Computed values

Calculations on TiSn2GeO8 (space group P-1, triclinic) with PBEsol yield a heat of formation of -2.09 eV atom⁻¹.
With r²SCAN, we obtain for Ca2Ir2SO5 (space group Cm) (remark: doubtful: it includes the strain energy of another functional's geometry) a heat of formation of -1.66 eV atom⁻¹.
Calculations on Hf3Ru3BiAsP (space group P-6, hexagonal) with PBEsol yield a heat of formation of -0.67 eV atom⁻¹.
With LDA, we obtain for a two-dimensional crystal of TiSn2Se6 (space group C2/m, monoclinic) (layer number N = 1) (remark: doubtful: it includes the strain energy of another functional's geometry) a heat of formation of -0.50 eV atom⁻¹.
Calculations on HfPtSe2Te2 (space group Pm) with PBE+D3(BJ) yield a heat of formation of -0.65 eV atom⁻¹.
Calculations on SnHfSi2O8 (space group P-1, triclinic) with PBEsol yield a heat of formation of -2.61 eV atom⁻¹.
Calculations on Bi4Sb2Te9 (space group C2/m, monoclinic) with PET-OMAD-S+D3(BJ) (machine-learned potential) yield a heat of formation of -0.19 eV atom⁻¹.
Calculations on a two-dimensional crystal of In5GaSe6 with PBE+rVV10L (remark: doubtful: it includes the strain energy of another functional's geometry) yield a heat of formation of -0.44 eV atom⁻¹.